Calculations on P at an interstitial site (Pᵢ) in ordered GeSe₀.₇₅S₀.₂₅ (space group P1̄, triclinic) (ordered alloy) with HSE yield a minimum P–S interatomic distance in charge state +3 of 2.07 angstrom, a minimum P–S interatomic distance in charge state +1 of 2.07 angstrom and a minimum P–S interatomic distance in charge state -1 of 2.05 angstrom.